Computed values

monoclinic HfO2(010) between W(110) electrodes, model's only Hf atom bonded to five O and two W in the monoclinic HfO2(010) in a stack; PBEsol on r2SCAN geometries (remark: atoms' shifts narrowly missed their lab check; one small model of the interface; the shift's zero is unsure by a few tenths of an eV; the frozen core made Hf's shifts 21% too large in test molecules); initial-state Hf 4f binding-energy shift (relative to the mean line 3 to 5.5 Å from the metal in the monoclinic HfO2(010)) -0.26 eV